First-principles data

TiPt2Si6 (P-3m1, no. 164), in the TiNi2Si6 lattice / DFT (LDA) / mean density of states in a window of roughly ±0.2 eV centred on E_F 0.399 states/eV per atom
La2NiSnO6 (P4/mmm, no. 123) / DFT (LDA) / mean density of states in a window of roughly ±0.2 eV centred on E_F 0.149 states/eV per atom / degree of spin polarisation around E_F -0.94 % / largest atomic spin magnetic moment 0.474 μ_B
CoPt2Zn (P4mm, no. 99) / DFT (LDA) / mean density of states in a window of roughly ±0.2 eV centred on E_F 0.800 states/eV per atom / mean magnitude of the group velocity on the Fermi surface 3.622 10⁵ m/s / degree of spin polarisation around E_F -50.84 % / largest atomic spin magnetic moment 1.492 μ_B / magnetocrystalline anisotropy energy (MAE, easy axis positive) 0.447 meV atom⁻¹ / magnetocrystalline anisotropy energy density (positive for an easy axis) 5.485 MJ/m³
Au4CuGa (Cmmm, no. 65) / hybrid DFT (HSE06) (remark: doubtful: it relaxed to a cell whose proportions differ from the given one's by over 8%) / mean density of states in a window of roughly ±0.2 eV centred on E_F 0.235 states/eV per atom
BaIrIn2 (Cmcm, no. 63) / OFR2 / mean density of states in a window of roughly ±0.2 eV centred on E_F 0.512 states/eV per atom
NbWS4 (R3m, no. 160) / GFN1-xTB (tight binding) (remark: doubtful: it relaxed to a cell whose proportions differ from the given one's by over 8%) / mean density of states in a window of roughly ±0.2 eV centred on E_F 0.736 states/eV per atom
Ta7Pd (Pm-3, no. 200) / DFT (LDA) / mean density of states in a window of roughly ±0.2 eV centred on E_F 1.176 states/eV per atom
nickel digermanide (C2/m, no. 12), -1.5% [100] uniaxial strain / vdW-DF-C09 / mean density of states in a window of roughly ±0.2 eV centred on E_F 0.331 states/eV per atom